Formula & Case & Functional & Remark & Mean reaction energy (from zero up to this coverage) [eV] \\
\hline
initially bare β-Si3N4(10-10), after adsorbing 0.8 HBr per nm² & reaction HBr(g) → HBr(surface, split or whole), 1.32 nm² cell & RPBE//r2SCAN+rVV10 & not checked against measurements; a rebuilt layer, which a real surface needn't reach & -3.58 \\